Computed values

| compound | symmetry | case | theory | density of states N(E) averaged over approximately E_F ± 0.2 eV [states/eV per atom] |
|---|---|---|---|---|
| 211 MAX phase AlHf2C | - | (11-20) facet, 8.1 Å thick layer | N12 | 0.703 |
| YHfCu4 | P4/mmm | (101) surface, 9.3 Å film | AM05 | 0.767 |
| Cu2CeSi2 | - | film, in (100) orientation,, film thickness ~8 Å | HSE12s | 0.579 |
| AlGaZn2Zr2 | - | film, in (11-20) orientation,, thickness ~8 Å, Mg replacing the outermost Al atoms | MS0 | 0.613 |